{"compound": "TiV2Pt9", "space_group": "P4/mmm", "method": "r²SCAN with spin–orbit coupling", "magnetic anisotropy energy [meV per magnetic atom]": 0.29, "magnetic anisotropy field [T]": 6.6, "magnetic hardness parameter": 4.05, "bound on the energy product [kJ/m³]": 8}
{"compound": "Co1 Cu1 La2", "space_group": "P4/mmm", "method": "r²SCAN with spin–orbit coupling", "magnetic anisotropy energy [meV per magnetic atom]": -0.13}
{"compound": "Cs2LiCrI6", "space_group": "P-3m1", "method": "r²SCAN with spin–orbit coupling", "magnetic anisotropy energy [meV per magnetic atom]": 0.17}
{"compound": "CoRh5", "space_group": "P4/mmm", "method": "r²SCAN with spin–orbit coupling", "magnetic anisotropy energy [meV per magnetic atom]": 0.36}
{"compound": "Cr1 Cu1 Ni4", "space_group": "P4/mmm", "method": "r²SCAN with spin–orbit coupling", "magnetic anisotropy energy [meV per magnetic atom]": 0.092}
{"compound": "α-MnS", "space_group": "Fm-3m", "method": "r²SCAN with spin–orbit coupling", "magnetic anisotropy energy [meV per magnetic atom]": -0.15}
{"compound": "Pt7 Rh4 Ru1", "space_group": "P3̄m1", "method": "r²SCAN with spin–orbit coupling", "magnetic anisotropy energy [meV per magnetic atom]": 0.22}
{"compound": "Cl6 Cr1 K1 Li1", "space_group": "C2", "method": "r²SCAN with spin–orbit coupling", "magnetic anisotropy energy [meV per magnetic atom]": 0.017}
{"compound": "Hf1 Ni1 Rh4 Zn2", "space_group": "P4/mmm", "method": "r²SCAN with spin–orbit coupling", "magnetic anisotropy energy [meV per magnetic atom]": -0.20}